Calculated properties

BaCu3O4 (space group Cmmm), +2.25% uniaxial strain along [001] | HSE06 hybrid DFT (remark: doubtful) | net magnetic moment μ 0.12 μB/atom
Al₄Mg₄CaSrN₈ (space group P1), ε_biax = +2.25% in the (001) plane, all other strains zero | r2SCAN meta-GGA | calculated smallest direct gap 2.856 eV
RhCo3Ni2Ga6 (space group I4/mmm), -3% biaxial strain in the (110) plane | r2SCAN meta-GGA | electronic DOS in a window of about ±0.4 eV centered on the Fermi energy 0.347 states/eV per atom | spin polarization near the Fermi level 4.85 % | highest spin magnetic moment among all atomic sites 1.123 μ_B | E(ε) − E(0) 12.51 meV atom⁻¹ | half-trace of the in-plane stress tensor (compression negative) -5.498 GPa
K₂TeO₄ (space group I4/mmm), keeping the Rb₂TeO₄ lattice | r2SCAN meta-GGA | calculated smallest direct gap 2.352 eV